* GaAl5N3P3 (space group Cm), -1% biaxial strain in the (001) plane: PBEsol orientationally averaged effective hole mass (harmonic average) 0.431 m₀, E_strained − E_unstrained 1.546 meV atom⁻¹, mean in-plane stress σ∥ (positive = tensile) -1.588 GPa
* InGaN2 (space group P3m1): PBEsol orientationally averaged effective hole mass (harmonic average) 0.141 m₀